## adsorbed CH$_{3}$C(CH$_{2}$)N on ε-TaN(10$\bar{1}$1) (N termination)
rev-vdW-DF2 results
nearest-neighbour C_ads–Ta_surf distance: 2.17 Å
nearest-neighbour N_ads–Ta_surf distance: 2.15 Å
longest C-H bond length in the adsorbate: 1.10 Å
longest carbon-carbon bond length in the adsorbate: 1.53 Å
d(C–N) in the adsorbate: 1.42 Å

## CO(ads) on clean Ta(110), coverage 0.81 per nm², intact
rev-vdW-DF2 results
shortest interfacial C-Ta bond, adsorbate C to substrate Ta: 2.03 Å

## Cp adsorbed on Si-terminated TaSi2(10-12)
rev-vdW-DF2 results
nearest-neighbour C_ads–Ta_surf distance: 2.62 Å
nearest-neighbour C_ads–Si_surf distance: 1.95 Å
longest carbon-carbon bond length in the adsorbate: 1.50 Å